An O atom (neighbours Zn at 1.91 Å (which has 4 O), In at 2.11 Å (5 O), In at 2.15 Å (3 O); 3.48 Å from the defect) at an O vacancy holding one H (charge -1; as H on metal; the missing O was bonded to 2 In and 1 Ga; nearest metals Zn at 1.7 Å, In at 2.0 Å, In at 2.5 Å, Zn at 3.0 Å and Ga at 3.5 Å) in InGaZnO4 quenched into the amorphous state at 270 K ps⁻¹ was studied in r²SCAN ΔSCF (remark: not checked against measurements; a learned potential made the glass; it may ionize in a larger cell; metals trap two of the electrons, and in HSE06 such forms are almost never as stable as charge +1; without the cell's charged background, about 0.2 eV higher per unit of positive charge), where its O 1s chemical shift in binding energy, referenced to the average of all O sites in the defect-free film equals -1.43 eV.